Computed values

Formula, System, Method, Remark, Result
single Y atom adsorbed on monolayer WS2, -, HSE06+D3(BJ)//r2SCAN+rVV10, the same calculation in r2SCAN+rVV10 missed its lab check on metal adatoms, "E_ads (vs. isolated atom, negative = bound) -1.954 eV"
clean Si(001)-2x1, "reaction Si4H10(g) → Si2H5* + Si2H5* (dissociative adsorption; the two halves go to the two atoms of one dimer) at whichever two nearby dimer atoms give the lowest path (bare Si and bare Si), 2.36 nm² simulation cell", transition-state theory on RPBE//r2SCAN+rVV10, r2SCAN+rVV10 missed its lab check on barriers, "base-10 logarithm of the per-site rate (s⁻¹, per free site) of barrier crossing from the gas at 1 Torr and 400 °C -6.1; base-10 logarithm of the per-site rate (s⁻¹, per free site) of barrier crossing from the gas at 1 Torr and 600 °C -4.9; base-10 logarithm of the per-site rate (s⁻¹, per free site) of barrier crossing from the gas at 1 Torr and 800 °C -4.1; base-10 logarithm of the per-site rate (s⁻¹, per free site) of barrier crossing from the gas at 1 Torr and 1000 °C -3.5"
splitting of surface-bound SiHCl3 into adsorbed SiHCl2 and one chlorine adatom on the silicon-terminated (10-12) face of TaSi2 precovered with 17.7 tantalum atoms per square nanometer, periodic surface cell of 1.53 square nanometres, r2SCAN+rVV10//rev-vdW-DF2, the same calculation in rev-vdW-DF2 missed its lab check on clean surfaces' barriers; the layer has a lower arrangement that the search missed; the saddle is mainly another motion than the bond's breaking; the clean surface's value is doubtful; further bonds break past the saddle; it binds differently on the clean surface, "ΔEa,app (covered − clean), with gas-phase reference states -1.16 eV"
amorphous In-Ga-Zn oxide (In:Ga:Zn = 1:1:2), "Ga atom (bonded to 4 O; 3.71 Å from the defect) at an O vacancy with one H 2.1 Å away (charge -1; as H on metal; the missing O was bonded to 1 Ga and 3 Zn; the metals nearest to the vacant site are Ga at 1.5 Å, Zn at 1.7 Å, Zn at 1.8 Å, Zn at 2.0 Å and Zn at 3.3 Å)", LAK on r2SCAN geometries, "such values missed their lab check; a learned potential made the glass; it may ionize in a larger cell; metals trap two of the electrons, and in HSE06 such forms are almost never as stable as charge +1", nuclear quadrupole coupling constant C_Q of ⁷¹Ga 23.4 MHz